Calculations on Nb3As2Te2 in P-3m1 with optB86b-vdW yield a magnetic moment per atom of 0.00 μB per atom.
Calculations on Li2TiO3 (lithium titanium oxide) in C2/c with r²SCAN+U yield a magnetic moment per atom of 0.00 μB per atom.
Calculations on TaWB2 (tantalum tungsten boride) in I4_1md with r2SCAN yield a magnetic moment per atom of 0.00 μB per atom.
With r²SCAN+U, we obtain for MgNi3O7 (magnesium nickel oxide) in R-3 a magnetic moment per atom of 0.00 μB per atom.
Calculations on CaPb2TeO6 in P-3 with r2SCAN yield a magnetic moment per atom of 0.00 μB per atom.
Calculations on Ti3Ru3AsP2 in P-6 with r²SCAN+rVV10 yield a magnetic moment per atom of 0.00 μB per atom.
With r2SCAN, we obtain for Na4Ag3Al10Si4 (sodium silver aluminum silicide) in Cmmm a magnetic moment per atom of 0.00 μB per atom.
With HSE06+D3, we obtain for orthorhombic perovskite NaMgH3 a magnetic moment per atom of 0.00 μB per atom.
Calculations on (NO)(PF6) in Pa-3 with r²SCAN+rVV10 yield a magnetic moment per atom of 0.00 μB per atom.
With r²SCANh, we obtain for Cs2Na2Hf4Ge3O16 in Cmm2 a magnetic moment per atom of 0.00 μB per atom.
With r2SCAN, we obtain for YTa3N6 (yttrium tantalum nitride) in P2_1/m a magnetic moment per atom of 0.00 μB per atom.
Calculations on Au6Sn7Si3P12 in R3 with r²SCAN+rVV10 yield a magnetic moment per atom of 0.00 μB per atom.
With vdW-DF-cx, we obtain for Y2InTe4 in P3m1 a magnetic moment per atom of 0.00 μB per atom.
Calculations on Cd2AsBr in I-42d with r²SCAN+rVV10 yield a magnetic moment per atom of 0.00 μB per atom.
With r2SCAN, we obtain for Zr2CO in R-3m a magnetic moment per atom of 0.00 μB per atom.
Calculations on Na7Sr8Mg9 intermetallic in P-3m1 with r2SCAN yield a magnetic moment per atom of 0.00 μB per atom.